First-principles data

Formula, Symmetry, System, expt., Functional, Remark, Result
Rh15Ir2Pt19, Cm, middle pair, -, r2SCAN+SOC, doubtful: it includes the strain energy of another functional's geometry, E_int of the pair (< 0 for attraction) -0.002 eV
CrB-type ScSi, -, "Hf(Sc), 1 in 14", -, r2SCAN-L, -, electronic DOS in a window of about ±0.4 eV centered on the Fermi energy 0.515 states/eV per atom
Ca2RhAl3, R-3m, "La(Ca), 1 in 8", -, optB86b-vdW, doubtful: it includes the strain energy of another functional's geometry, ΔE_sub -0.16 eV
Mo4S4SeTe3, Cm, "neutral Te(Mo) (next to 4 S and 2 Te), 24-atom cell", -, r2SCAN+D3(BJ), -, average nearest-neighbor outward relaxation at the defect site 0.198 Å; maximum change in position of a host atom 0.386 Å
YScTe3, P21/m, "(010) face, 4.2 Å film", -, optPBE-vdW, doubtful: it includes the strain energy of another functional's geometry, surface energy γ 0.47 J m⁻²
PuPt, Cmcm, -, "saturation moment per atom 0.1 μB (CrB type, approximate, magnetization)", DFT-LDA, -, magnetization M 2.65 μ_B/atom
hexagonal perovskite BaNiO3, -, "Mo(Ni), 1 in 6", -, HSE06 hybrid DFT, -, ΔE_sub -4.72 eV
Ti6Bi2P, -, "slab model of the (10-10) surface, about 12 Å thick (on the ordered crystal's own axes), with Zr for the outermost Ti", -, r2SCAN meta-GGA, -, WF 3.80 eV
Cs2TiF4Cl2, C2/m, "(010) surface, 10.3 Å film", -, HSE06 hybrid DFT, -, calculated direct band gap 4.784 eV
TaNi, P4/mmm, -, -, vdW-DF3-opt1, -, electronic DOS in a window of about ±0.4 eV centered on the Fermi energy 0.914 states/eV per atom
PbSnS2, C2/m, "(010) face, 8.2 Å film", -, GGA-PBEsol, -, surface energy γ 0.24 J m⁻²
Hf3WO8, P2, "neutral V(O) (site 1 of 4), 24-atom cell", -, HSE06 hybrid DFT, -, electronic DOS in a window of about ±0.4 eV centered on the Fermi energy 0.124 states/eV per atom